beta-trisilicon tetranitride, As substitutional on N, N site surrounded by 3 Si atoms averaging 1.73 Å away, m_tot(q = +1) = 1 μB, m_tot(q = 0) = 0 μB, q = 0 not in its ground-state configuration; HSE06 hybrid DFT (remark: one charge is never the lowest (negative U); such energies were too low in their lab check); vertical emission energy if radiative (electron capture at charge +1): 2.62 eV; vertical photoionization energy (electron release from charge 0): 4.18 eV; vertical emission energy if radiative (hole capture at charge 0): 1.59 eV; vertical photoionization energy (hole release from charge +1): 3.14 eV
monoclinic gallium sesquioxide, oxygen divacancy (V_O–V_O), first O site 3-coordinate by Ga, mean 1.87 Å, second O site 3-coordinate by Ga, mean 1.87 Å, spin-only moments 1 μB (charge +1) and 0 μB (charge 0), charge +1 in a higher-lying local minimum; HSE06 hybrid DFT (remark: one charge is never the lowest (negative U); such energies were too low in their lab check); vertical emission energy if radiative (electron capture at charge +1): 0.88 eV; vertical photoionization energy (electron release from charge 0): 3.44 eV
c-elemental silicon, Au-C pair (Au_Si–C_Si), net magnetization 0 μB (q = +1), 1 μB (q = 0); DD-r²SCAN (remark: such values missed their lab check); vertical emission energy if radiative (electron capture at charge +1): 0.81 eV; vertical photoionization energy (electron release from charge 0): 1.00 eV; vertical emission energy if radiative (hole capture at charge 0): 0.15 eV; vertical photoionization energy (hole release from charge +1): 0.33 eV
monoclinic zirconium(IV) oxide [P21/c], Te substitutional on O, O site surrounded by 4 Zr atoms averaging 2.21 Å away, m_tot(q = +5) = 1 μB, m_tot(q = +4) = 0 μB, q = +4 not in its ground-state configuration; HSE06 hybrid DFT (remark: it has rearranged away from the named sites; one charge is never the lowest (negative U); an unsure charge correction; the host also self-traps holes; such energies were too low in their lab check); vertical emission energy if radiative (hole capture at charge +4): 0.44 eV; vertical photoionization energy (hole release from charge +5): 2.24 eV